According to r2SCAN ΔSCF on r2SCAN+rVV10 geometries, a surface N atom (bonded to 2 H and Si, and to Si of the adsorbate; 0.8 Å below the adsorbate-free surface's top heavy atom) beside intact adsorbed SiHCl3 on amorphous Si3N4 with 4.3 NH2 and 4.3 NH per nm² (coverage 0.86 per nm²) (remark: its lab check passed, but had no case like this; one small patch, and a learned potential made the glass; the surface is metastable, as it has a lower form) has a core-level N 1s binding energy (from the vacuum level of the adsorbate-free surface, calibrated to one measured line) of 403.52 eV, a core-level N 1s binding-energy shift (relative to the substrate's own line) of 2.50 eV, an initial-state part of the N 1s shift (relative to the substrate's own line) of 1.99 eV and a final-state (screening) part of the N 1s shift (relative to the substrate's own line) of 0.51 eV.